First-principles data

Compound	Symmetry	Case	experiment	Functional	Computed band gap [eV]
AgScSe<sub>2</sub>	P-3m1	-	-	HSE06+D3	1.33
butter of arsenic	P2<sub>1</sub>2<sub>1</sub>2<sub>1</sub>	-	-	HSE06+D3	4.97
KZrS<sub>2</sub>	R-3m	-	-	r²SCAN+rVV10	0.00
AgAsTeO<sub>6</sub>	P-31c	-	-	HSE06	2.11
NaGdTiO4	Pbcm	-	-	r²SCAN+U	3.22
Sc<sub>2</sub>FeIr<sub>5</sub>B<sub>2</sub>	P4/mbm	-	-	r2SCAN	0.00
Ag<sub>2</sub>F<sub>5</sub>	P-1	-	-	HSE06	1.94
LiBH<sub>3</sub>	P2<sub>1</sub>/c	-	-	HSE06	6.37
InGaO<sub>3</sub>	Pnma	NM calculation	InGaO3 (β-Ga2O3 type, C2/m): band gap 3.3 eV (approximate)	r²SCAN+U	2.51
Sr3P4	Fdd2	-	-	r²SCAN+rVV10	1.08
Sr<sub>2</sub>Cu<sub>2</sub>CoO<sub>2</sub>Se<sub>2</sub>	I4/mmm	-	-	r2SCAN	1.29
ThMoC2	Pnma	-	-	r2SCAN	0.00